We ran PBEsol on the Br_Se defect (site 2 of 2) in La8GeSe4S3 [R-3m] (Br doping level: 25%) and found that its N(E) within ~0.4 eV of EF is 0.513 states/eV per atom.
When the (110) surface of PdIrHfSc [F-43m] (6.9 Å slab) is calculated with r2SCAN+SOC (remark: doubtful: it includes the strain energy of another functional's geometry), the surface formation energy is 1.6 J/m^2.
We ran HSE06 on the (11-20) surface of In2AgNi2 [P3m1] (8.6 Å slab) and found that its calculated E_gap is 0.0 eV.
We ran PBEsol on GaTi5Sb2 [I4/mcm] and found that its N(E) within ~0.4 eV of EF is 0.903 states/eV per atom, its arithmetic mean of the Voigt and Reuss shear moduli is 72.01 GPa, its E_VRH is 182.5 GPa, its C11 is 251.0 GPa, its C12 is 98.34 GPa and its C13 is 66.36 GPa.
We ran HSE06+D3 on a sheet of gamma-InSe [R3m] (2 layers) and found that its avg. NN distance rNN is 2.640 Å, its thickness excluding van der Waals radii is 13.87 Å and its mean interlayer d-spacing is 8.573 Å.
When the Mg_Zn^{0} defect (site 5 of 5) in Zn7MgSSe7 [Cm] (32 atoms per supercell, pure elements as reference) is calculated with LDA (remark: doubtful: it includes the strain energy of another functional's geometry), the formation energy E_f is -1.0 eV.
We ran HSE06 on CuK2Rb3Sb2 [R-3m] and found that its calculated largest eigenvalue gap in the neighborhood of the Fermi level is 1.441 eV and its calculated energy separation between the highest filled and lowest empty states is 1.441 eV.
When a free-standing 2D crystal of RhSb3S8 [R-3m] (1 monolayer) is calculated with rev-vdW-DF2, the workfunction is 5.4 eV.
We ran r2SCAN on GaNi4Sr2Ge [P2_1/m] and found that its mean atomic volume is 19 Å³ per atom.
We ran r2SCAN on BiSnCsI4Br2 [Cc] and found that its electron band mass is 0.79 m₀.
When a neutral Pt-on-Si antisite (next to 3 Ir, 1 Pt and 5 Zr) in Zr2IrPtSi2 [Pmn21] (24-atom cell, from the pure elements) is calculated with PBEsol, the formation energy E_f is 1.8 eV.
We ran HSE06 on the Ba_Ca^{0} defect in Ca2BaBr6 [P-31m] (27 atoms per supercell, pure elements as reference) and found that its formation energy E_f is -0.2 eV.